DFT (r2SCAN) predicts that Y<sub>4</sub>Mg<sub>3</sub>Zn (P4/mmm) has a bulk modulus of 48 GPa.
r2SCAN+rVV10 gives KTl<sub>3</sub>In<sub>2</sub>Cl<sub>6</sub> (C2/m) a formation energy of -1.27 eV/atom.
DFT (r2SCAN) predicts that NiAu<sub>3</sub>As<sub>8</sub> (R-3) has a states at the Fermi level per eV per atom of its element (Ni 3d) of 0.64, a states at the Fermi level per eV per atom of its element (Au 5d) of 0.21, a states at the Fermi level per eV per atom of its element (As 4s) of 0.065 and a states at the Fermi level per eV per atom of its element (As 4p) of 0.38.
DFT (r2SCAN) gives MgGeN<sub>2</sub> (Cm) a bulk modulus of 159 GPa.
hybrid DFT (HSE06) gives NiClF<sub>2</sub> (R-3m) a calculated gap of one spin of 4.98 eV.
DFT (r2SCAN) predicts that MgPd3Sb (P2/m) has a calculated band gap with spin-orbit coupling of 0.00 eV.
r2SCAN+U+rVV10 gives MgMnBr<sub>6</sub> (P-31m) a net magnetic moment of 0.38 μB/atom.
DFT (r2SCAN) predicts that Cu2Zn3(AsO4)4 (P1) has an electrons per atom (filled shells, Cu 3d) of 9.0, a band centre from the valence band top (filled shells, Cu 3d) of -2.86 eV, an electrons per atom (filled shells, Zn 3d) of 9.9, a band centre from the valence band top (filled shells, Zn 3d) of -4.16 eV, an electrons per atom (filled shells, As 4s) of 0.5 and a band centre from the valence band top (filled shells, As 4s) of -8.74 eV.